First-principles data

With r²SCAN, we obtain for the Zr-Cu-Sn compound ZrCuSn (Pnma) a K0 of 122 GPa.

Calculations on CoGaAl2O6 (cobalt gallium aluminum oxide) (R3) with r2SCAN+U yield a K0 of 254 GPa.

Calculations on the Hf-Be-Ga compound Hf2Be3Ga (R-3m) (NSP calculation) with r²SCAN yield a K0 of 127 GPa.

With r2SCAN+U, we obtain for BeNiMnO4 (beryllium nickel manganese oxide) (Pnma) a K0 of 213 GPa.